Simulation summary

- Ca1 O5 V2 in P2_1/m, barium dopant on a calcium site, substitution level 1/4: GW (G0W0@r²SCAN) calculated electronic gap between occupied and empty levels 2.545 eV
- Fe1 Si2 Ti2 in P4/mbm: PBEsol single-crystal elastic constant C13 129.6 GPa, single-crystal elastic constant C33 263.8 GPa, single-crystal elastic constant C44 145.6 GPa, largest on-site spin moment 0.898 Bohr magnetons, ν (Hill average) 0.240, longitudinal wave speed cL in a polycrystal 7.973 km s⁻¹